Calculated properties

diffusion of the pair of substitutional Mg and a vacancy on Si sites along the (112)[1-10] symmetric tilt grain boundary in C11b MoSi2 was studied in r2SCAN meta-GGA (remark: not checked against measurements), where its defect segregation energy with respect to bulk MoSi₂ (negative = bound) equals -2.33 eV.